Simulation summary

According to DFT (r2SCAN), Y$_3$IrAg$_2$ (P$\bar{3}$m1) has a resistivity times mean free path, ρλ (along c) of 12.67 10⁻¹⁶ Ω m².

According to DFT (r2SCAN), LaMgPd$_2$Zn (I$\bar{4}$m2) has a resistivity times mean free path, ρλ (along c) of 15.36 10⁻¹⁶ Ω m².

According to DFT (r2SCAN), SrSnC (P4/nmm) (at the lattice parameters of SrSnN) has a resistivity times mean free path, ρλ (along c) of 32.34 10⁻¹⁶ Ω m².

According to DFT (r2SCAN), Y3InN (Pm-3m) (+1.5% biaxial strain in the (001) plane) has a resistivity times mean free path, ρλ (along c) of 24.11 10⁻¹⁶ Ω m², an energy relative to the unstrained cell of 6.274 meV/atom and a mean in-plane stress, positive in tension of 2.890 GPa.